crystal & case & method & TS distance between the two Si atoms that become bonded [Å] & R(C-Si) in the transition-state geometry, new bond [Å] & d(Si–C) at the TS (bond cleaved) [Å] & lower limit of the transition-state imaginary frequency [1/cm] \\
\hline
Si(110) surface with all other surface sites capped by H & reaction SiH3CH3(g) → SiH3* + CH3* (dissociative adsorption) at two top atoms that face each other across a trough (bare Si and bare Si), 1.25 nm² cell & r²SCAN+rVV10 & 3.01 & 2.14 & 2.07 & 311 \\